First-principles data

Calculations on a single F-for-O substitution in an amorphous InGaZnO4 model obtained by cooling at 270 K ps⁻¹ (O site, original bond lengths Ga–O 1.90 Å, Zn–O 1.98 and 2.05 Å, In–O 2.19 Å) with HSE06 hybrid DFT (remark: a learned potential made the glass; not checked against measurements; one site in one model; includes a lasting rearrangement of the glass) yield an E_c − ε(1−/1+) of -0.69 eV.